Simulation summary

Q: What does hybrid DFT (HSE06) give for F_O in monoclinic Ba2CaUO6 (barium calcium uranium oxide) (C2/m, No. 12) (Wyck. 4i, x/a = 0.27, y/b = 0, z/c = 0.19)?
A: The (+1/0) thermodynamic transition level above the valence band edge is 2.58 eV and the (+1/0) thermodynamic transition level below the conduction band edge is 1.54 eV.

Q: What does r2SCAN+rVV10 with HSE06 band edges give for Mg on Y's site in YPSe3S (P-1) (remark: further charges may be stable)?
A: The number of unpaired electrons (q = 0) is 1 and the number of unpaired electrons (q = -1) is 0.00.